freestanding Hf0.5Zr0.5O2 membrane with (112) faces and 8 cation layers, derived from the tetragonal P42/nmc polymorph, 3.6 × 3.6 × 5.2 Å cell setting, Hf/Zr ordered in alternate layers, 3 excess O bound as peroxide per 37 Å² of each surface
functional: r2SCAN on r2SCAN+rVV10 geometries
remark: not checked against measurements
vacuum-level difference ΔE_vac between the two sides (absolute value): 0.17 eV

free-standing (100)-oriented anatase TiO2 film (I41/amd, 8 cation layers thick), 2×1 in-plane cell, uptake of 4 NH3 per face per 72 Å²
functional: PBEsol on r2SCAN+rVV10 geometries
remark: not checked against measurements; sensitive to the arrangement of H
vacuum-level difference ΔE_vac between the two sides (absolute value): 0.00 eV